DFT results

Q: What does r²SCAN give for ScZnAlO4 (R3m, #160) (+2.4% uniaxial strain along [0001])?
A: The mean atomic volume is 11 Å³ per atom.

Q: What does GGA-PBEsol give for Ag2HfP2 (P-3m1)?
A: The second-order elastic constant C33 is 155.3 GPa, the second-order elastic constant C44 is 69.65 GPa, the Poisson's ratio νH in the Hill approximation is 0.312, the isotropic aggregate VP is 4.712 km s⁻¹, the polycrystalline transverse sound velocity is 2.463 km s⁻¹ and the Debye temperature from elastic constants is 315.1 K.

Q: What does GGA-PBEsol give for Ti3ZnCu2Ga6 (C2/m)?
A: The isotropic aggregate VP is 5.634 km s⁻¹, the polycrystalline transverse sound velocity is 3.280 km s⁻¹ and the Debye temperature from elastic constants is 447.2 K.

Task: estimate the SevenNet-l3i5 (machine-learned potential) result for Ca3SeC3 (P-6m2) (-1.5% uniaxial strain along [0001]) (remark: without LO-TO splitting).
Answer: ω_max(Γ) 1756 cm^-1